Relaxed structures from a DFT study of C on O's site next to a vacancy of O in HfO2 (Pca21); at a 3-fold site of O

They can include metastable forms, forms that only their symmetry keeps from distorting, and reference structures, such as a clean host or a free molecule. Many lattices were held, and may come from another functional. Learned potentials proposed many of the starting structures, and made any amorphous part.

A supercell with the defect (1 C, 32 Hf and 62 O atoms, charge -4), relaxed in r2SCAN:
95
Lattice="10.4922 0 0 0 5.0301 10.1176 5.2461 -10.0602 0" pbc="T T T"
Hf 5.401 -8.901 0.025
Hf 10.701 -8.891 0.018
Hf 8.042 -6.206 0.018
Hf 13.296 -6.19 0.034
Hf 10.739 -3.887 0.034
Hf 5.404 -3.838 0.016
Hf 8.08 -1.178 0.04
O 11.827 -5.363 1.215
O 4.151 -4.961 1.205
O 6.718 -0.151 1.239
O 4.008 0.202 1.234
O 6.695 -5.214 1.268
O 9.274 -4.809 1.261
O 1.456 -0.228 1.284
O 9.343 0.155 1.293
O 3.437 -2.281 1.533
O 6.041 -2.812 1.742
O 5.97 -7.897 1.798
O 13.833 -7.252 1.812
O 11.289 -2.926 1.787
O 11.169 -7.933 1.883
O 8.583 -7.161 1.851
O 8.655 -2.175 1.878
Hf 5.087 -6.217 2.525
Hf 10.373 -6.148 2.527
Hf 7.711 -3.849 2.524
Hf 7.714 1.141 2.54
Hf 2.475 1.178 2.538
Hf 10.482 -1.282 2.645
Hf 4.968 -1.225 2.569
Hf 2.58 -3.475 2.961
O 6.475 -5.216 3.776
O 11.748 -5.093 3.792
O 3.852 -4.971 3.771
O 9.109 -4.811 3.774
O 6.462 -0.224 3.791
O 1.195 -0.056 3.832
O 9.071 0.172 3.817
O 3.883 0.33 3.762
C 4.226 -2.358 4.157
O 12.398 -7.887 4.35
O 15.009 -7.225 4.35
O 7.16 -7.84 4.359
O 9.838 -7.121 4.403
O 7.169 -2.873 4.372
O 9.815 -2.129 4.474
Hf 8.049 -6.162 5.042
Hf 5.354 -3.859 5.032
Hf 5.373 1.156 5.029
Hf 13.261 -6.174 5.057
Hf 10.733 -3.818 5.13
Hf 2.655 -1.337 5.069
Hf 8 -1.159 5.06
Hf 10.624 1.185 5.083
O 14.499 -4.868 6.345
O 9.224 -4.804 6.321
O 6.596 -0.207 6.313
O 3.973 0.209 6.305
O 9.201 0.214 6.336
O 6.644 -5.273 6.353
O 11.813 -5.335 6.353
O 11.773 -0.211 6.359
O 5.897 -2.887 6.89
O 8.504 -2.13 6.923
O 5.917 2.125 6.894
O 0.676 2.16 6.88
O 3.304 2.863 6.857
O 8.556 2.854 6.89
O 11.081 -2.914 7.02
O 3.235 -2.085 7.032
Hf 12.902 -3.859 7.531
Hf 2.434 1.141 7.546
Hf 10.296 -6.201 7.56
Hf 15.554 -6.213 7.608
Hf 7.664 -3.86 7.577
Hf 5.018 -1.168 7.572
Hf 10.275 -1.15 7.618
Hf 7.657 1.17 7.592
O 9.086 -4.824 8.825
O 11.721 -0.19 8.839
O 3.822 0.211 8.843
O 6.443 -5.206 8.86
O 11.704 -5.234 8.852
O 14.318 -4.851 8.86
O 6.438 -0.192 8.855
O 9.072 0.181 8.858
O 1.913 2.186 9.323
O 4.566 2.862 9.324
O 7.187 -2.877 9.426
O 12.425 -2.869 9.445
O 4.568 -2.184 9.406
O 7.202 2.161 9.406
O 9.814 2.846 9.426
O 9.802 -2.148 9.464
Hf 2.812 3.859 10.067

A supercell with the defect (1 C, 32 Hf and 62 O atoms, charge -4), relaxed in HSE06:
95
Lattice="10.4922 0 0 0 5.0301 10.1176 5.2461 -10.0602 0" pbc="T T T"
Hf 5.402 -8.897 0.031
Hf 10.705 -8.886 0.026
Hf 8.043 -6.212 0.024
Hf 13.295 -6.196 0.042
Hf 10.74 -3.884 0.043
Hf 5.408 -3.836 0.022
Hf 8.085 -1.182 0.048
O 11.834 -5.357 1.217
O 4.17 -4.98 1.198
O 6.743 -0.132 1.236
O 4.025 0.19 1.237
O 6.712 -5.201 1.27
O 9.288 -4.819 1.262
O 1.472 -0.213 1.288
O 9.362 0.143 1.294
O 3.439 -2.285 1.542
O 6.046 -2.803 1.735
O 5.98 -7.883 1.785
O 13.841 -7.263 1.802
O 8.593 -7.172 1.837
O 11.297 -2.911 1.778
O 11.179 -7.924 1.873
O 8.664 -2.187 1.864
Hf 5.088 -6.22 2.533
Hf 10.374 -6.15 2.529
Hf 7.712 -3.845 2.531
Hf 7.716 1.146 2.549
Hf 2.478 1.181 2.547
Hf 4.969 -1.233 2.581
Hf 10.486 -1.284 2.654
Hf 13.066 -3.467 2.974
O 6.462 -5.205 3.779
O 11.733 -5.085 3.797
O 3.841 -4.978 3.771
O 9.092 -4.827 3.773
O 6.453 -0.213 3.794
O 1.182 -0.045 3.833
O 9.06 0.162 3.821
O 3.875 0.323 3.766
C 4.221 -2.363 4.157
O 12.389 -7.876 4.342
O 7.15 -7.828 4.345
O 14.999 -7.235 4.339
O 9.828 -7.132 4.39
O 7.159 -2.862 4.358
O 9.805 -2.142 4.46
Hf 8.048 -6.167 5.049
Hf 5.35 -3.856 5.036
Hf 5.368 1.157 5.034
Hf 13.257 -6.173 5.062
Hf 10.736 -3.813 5.139
Hf 2.654 -1.347 5.076
Hf 7.997 -1.163 5.066
Hf 10.621 1.19 5.09
O 14.505 -4.876 6.347
O 9.235 -4.815 6.324
O 6.604 -0.199 6.315
O 3.981 0.202 6.312
O 9.208 0.206 6.339
O 6.654 -5.264 6.357
O 11.816 -5.333 6.361
O 11.78 -0.202 6.362
O 3.311 2.852 6.846
O 5.903 -2.878 6.879
O 8.511 -2.141 6.91
O 5.922 2.132 6.886
O 0.683 2.171 6.869
O 8.562 2.846 6.878
O 11.085 -2.904 7.013
O 3.243 -2.094 7.026
Hf 12.899 -3.856 7.532
Hf 10.296 -6.205 7.568
Hf 15.553 -6.215 7.614
Hf 7.664 -3.86 7.583
Hf 5.016 -1.173 7.579
Hf 10.273 -1.15 7.624
Hf 2.435 1.144 7.554
Hf 7.654 1.175 7.596
O 9.069 -4.84 8.828
O 11.704 -0.176 8.841
O 3.807 0.196 8.845
O 6.431 -5.198 8.865
O 11.687 -5.22 8.854
O 14.305 -4.864 8.86
O 6.424 -0.179 8.857
O 9.055 0.166 8.856
O 1.909 2.193 9.319
O 4.557 2.85 9.321
O 7.181 -2.866 9.411
O 12.418 -2.86 9.433
O 4.563 -2.195 9.396
O 7.196 2.173 9.395
O 9.809 2.835 9.413
O 9.795 -2.158 9.453
Hf 2.813 3.853 10.08

A supercell with the defect (1 C, 32 Hf and 62 O atoms, charge -4), relaxed in PBEsol:
95
Lattice="10.4922 0 0 0 5.0301 10.1176 5.2461 -10.0602 0" pbc="T T T"
Hf 5.399 -8.906 0.021
Hf 10.703 -8.892 0.019
Hf 8.043 -6.207 0.014
Hf 13.298 -6.188 0.03
Hf 10.742 -3.891 0.036
Hf 5.406 -3.842 0.012
Hf 8.081 -1.178 0.042
O 11.818 -5.375 1.21
O 4.151 -4.964 1.205
O 6.717 -0.153 1.246
O 4.005 0.205 1.25
O 6.693 -5.217 1.272
O 9.27 -4.808 1.266
O 1.454 -0.231 1.284
O 9.344 0.153 1.302
O 3.441 -2.287 1.532
O 6.042 -2.814 1.741
O 5.97 -7.9 1.793
O 13.835 -7.253 1.804
O 8.582 -7.162 1.847
O 11.299 -2.932 1.797
O 11.168 -7.937 1.881
O 8.659 -2.178 1.872
Hf 5.089 -6.218 2.521
Hf 10.369 -6.148 2.522
Hf 7.71 -3.851 2.522
Hf 7.713 1.143 2.54
Hf 2.47 1.173 2.532
Hf 10.48 -1.284 2.645
Hf 4.963 -1.232 2.568
Hf 2.588 -3.458 2.983
O 6.482 -5.222 3.779
O 11.751 -5.094 3.789
O 3.862 -4.96 3.773
O 9.115 -4.809 3.783
O 6.456 -0.22 3.797
O 1.188 -0.05 3.837
O 9.067 0.174 3.824
O 3.861 0.312 3.789
C 4.23 -2.36 4.164
O 12.397 -7.88 4.347
O 15.004 -7.22 4.342
O 7.156 -7.842 4.358
O 9.833 -7.126 4.396
O 7.168 -2.874 4.367
O 9.81 -2.132 4.466
Hf 8.049 -6.165 5.041
Hf 5.363 -3.866 5.032
Hf 5.383 1.161 5.03
Hf 13.262 -6.158 5.055
Hf 10.726 -3.821 5.124
Hf 2.69 -1.266 5.051
Hf 7.998 -1.16 5.06
Hf 10.616 1.191 5.084
O 9.224 -4.804 6.327
O 6.597 -0.207 6.319
O 3.975 0.215 6.31
O 9.203 0.211 6.343
O 6.643 -5.277 6.358
O 11.812 -5.335 6.361
O 14.498 -4.859 6.354
O 11.778 -0.208 6.359
O 5.903 -2.892 6.89
O 8.507 -2.133 6.919
O 5.918 2.125 6.891
O 0.676 2.161 6.88
O 3.305 2.865 6.857
O 8.558 2.855 6.885
O 11.091 -2.91 6.996
O 3.232 -2.079 7.01
Hf 12.902 -3.857 7.53
Hf 2.431 1.144 7.549
Hf 10.296 -6.199 7.56
Hf 15.55 -6.213 7.609
Hf 7.664 -3.863 7.578
Hf 5.015 -1.174 7.568
Hf 10.277 -1.152 7.614
Hf 7.658 1.17 7.593
O 9.091 -4.822 8.835
O 11.723 -0.19 8.84
O 3.825 0.212 8.845
O 6.446 -5.21 8.864
O 11.707 -5.234 8.857
O 14.318 -4.85 8.866
O 6.44 -0.196 8.86
O 9.076 0.182 8.863
O 1.912 2.183 9.327
O 4.565 2.862 9.324
O 7.186 -2.88 9.424
O 12.421 -2.867 9.433
O 4.564 -2.188 9.394
O 7.202 2.16 9.404
O 9.814 2.847 9.426
O 9.802 -2.151 9.456
Hf 2.815 3.858 10.068

A supercell with the defect (1 C, 32 Hf and 62 O atoms, charge -4), relaxed in RPBE:
95
Lattice="10.4922 0 0 0 5.0301 10.1176 5.2461 -10.0602 0" pbc="T T T"
Hf 5.398 -8.901 0.02
Hf 10.7 -8.894 0.003
Hf 8.041 -6.201 0.007
Hf 13.296 -6.189 0.019
Hf 10.741 -3.896 0.013
Hf 5.4 -3.839 0.008
Hf 8.08 -1.173 0.032
O 11.819 -5.367 1.209
O 4.106 -4.915 1.22
O 6.681 -0.181 1.242
O 3.981 0.212 1.199
O 6.665 -5.232 1.26
O 9.254 -4.793 1.251
O 1.428 -0.249 1.28
O 9.312 0.172 1.286
O 3.405 -2.242 1.554
O 5.951 -7.923 1.829
O 13.817 -7.229 1.832
O 11.283 -2.945 1.785
O 6.014 -2.826 1.771
O 11.161 -7.946 1.89
O 8.567 -7.14 1.87
O 8.642 -2.153 1.91
Hf 5.085 -6.212 2.509
Hf 10.368 -6.151 2.518
Hf 7.701 -3.849 2.515
Hf 7.714 1.132 2.525
Hf 2.484 1.168 2.531
Hf 10.486 -1.297 2.644
Hf 4.962 -1.189 2.558
Hf 2.59 -3.503 2.938
O 3.998 0.444 3.676
O 6.487 -5.222 3.769
O 11.785 -5.125 3.773
O 3.881 -4.954 3.768
O 9.134 -4.777 3.764
O 6.5 -0.254 3.789
O 1.271 -0.13 3.836
O 9.116 0.188 3.799
C 4.177 -2.312 4.162
O 7.182 -7.864 4.372
O 15.033 -7.208 4.37
O 9.872 -7.069 4.447
O 7.173 -2.884 4.397
O 7.178 2.146 4.369
O 9.836 -2.105 4.521
Hf 13.272 -6.178 5.047
Hf 8.051 -6.147 5.026
Hf 5.341 -3.828 5.017
Hf 5.379 1.156 5.021
Hf 10.763 -3.835 5.101
Hf 8.011 -1.148 5.052
Hf 10.652 1.17 5.051
Hf 2.538 -1.519 5.158
O 11.794 -5.355 6.335
O 6.622 -5.274 6.335
O 14.497 -4.859 6.338
O 9.201 -4.773 6.306
O 6.584 -0.213 6.308
O 3.948 0.198 6.275
O 9.19 0.241 6.323
O 11.754 -0.215 6.355
O 5.871 -2.889 6.897
O 5.894 2.106 6.935
O 11.153 2.144 6.88
O 3.281 2.885 6.869
O 8.533 2.882 6.917
O 11.074 -2.916 7.018
O 8.476 -2.098 6.954
O 3.217 -2.088 7.109
Hf 10.28 -6.198 7.545
Hf 12.9 -3.891 7.527
Hf 2.438 1.135 7.521
Hf 15.56 -6.215 7.594
Hf 7.657 -3.857 7.559
Hf 5.019 -1.147 7.559
Hf 10.263 -1.147 7.606
Hf 7.656 1.174 7.588
O 11.721 -5.259 8.842
O 6.457 -5.214 8.849
O 9.101 -4.802 8.806
O 6.457 -0.208 8.85
O 11.743 -0.216 8.828
O 3.843 0.234 8.834
O 14.338 -4.834 8.854
O 9.093 0.204 8.853
O 1.922 2.169 9.323
O 4.573 2.884 9.345
O 7.2 -2.896 9.447
O 4.593 -2.151 9.442
O 7.216 2.138 9.442
O 9.825 2.863 9.443
O 12.442 -2.899 9.47
O 9.814 -2.13 9.479
Hf 2.803 3.868 10.044
